DFT results

We ran DFT-HSE06 on AlIn6N7 (R3m) and found that its computed band gap Eg is 0.80 eV.
When BaNiSi (P4/nmm) is calculated with DFT-HSE06, the computed band gap Eg is 0.00 eV.
We ran DFT-PBEsol on InLuSe2 (R3m) (+1% biaxial strain in the (0001) plane, other dimensions held) and found that its computed band gap Eg is 0.28 eV.
When IrPtSn4 (P4/mmm) (+0.8% biaxial strain in the (001) plane) is calculated with DFT-r2SCAN, the computed band gap Eg is 0.00 eV.
When CuLa3Se7Si (P63) is calculated with DFT (LDA), the computed band gap Eg is 1.43 eV.
We ran OFR2 on Pb2SnTe4Zn (R-3m) (on the lattice of Pb2CdSnTe4) and found that its computed band gap Eg is 0.00 eV.
We ran OFR2 on ordered PtSe0.5S0.5 (Fmmm) (-0.75% uniaxial strain along [100]) and found that its computed band gap Eg is 0.21 eV.
When ZrTaTi2Ge2 (P4mm) is calculated with PBEsol+DMFT, the computed band gap Eg is 0.00 eV.
We ran DFT (LDA) on Mo3Ag (Pm-3n) and found that its computed band gap Eg is 0.00 eV.
We ran OFR2 on In2MnZr6 (P-62m) and found that its computed band gap Eg is 0.00 eV.
When strontium hexafluoroplumbate (R-3) (+4.5% shear strain between [1-100] and [11-20]) is calculated with DD-r²SCANH+SOC, the computed band gap Eg is 9.90 eV.
We ran SG4 on WV2C2 (R-3m) and found that its computed band gap Eg is 0.00 eV.
We ran DSH on RbNaS (P4/nmm) and found that its computed band gap Eg is 4.67 eV.
When Al3As2In4Sb5 (R3m) is calculated with optB88-vdW, the computed band gap Eg is 0.00 eV.
When Bi2Te3 (R-3m) is measured, the band gap is 0.13 eV (298 K). We ran HISS on bismuth telluride (C2/m) and found that its computed band gap Eg is 1.18 eV.
When MgSi2SrZn (I-4m2) is calculated with DFT-HSE06, the computed band gap Eg is 0.00 eV.
When B3AlPSb3 (R3m) is calculated with DFT-r2SCAN, the computed band gap Eg is 0.00 eV.
When CsKS (F-43m) is calculated with r²SCANh, the computed band gap Eg is 2.91 eV.
When ordered Si0.5Ge0.25Sn0.25 (P3m1) (-2% biaxial strain in the (10-10) plane) is calculated with DFT-HSE06, the computed band gap Eg is 0.00 eV.
We ran r²SCAN+rVV10 on MoIr2Si2 (P-3m1) and found that its computed band gap Eg is 0.00 eV.
When CoPdTi4 (P4/mmm) is calculated with DFT-HSE06, the computed band gap Eg is 0.00 eV.
We ran M06-SX on ScBiSb2Se2Te4 (Pm) and found that its computed band gap Eg is 1.15 eV.
We ran DD-RSH-CAM on Ag4Au2NbS8Ta (P-4m2) and found that its computed band gap Eg is 2.90 eV.
We ran DSH on Al2InN3 (P3m1) and found that its computed band gap Eg is 2.67 eV.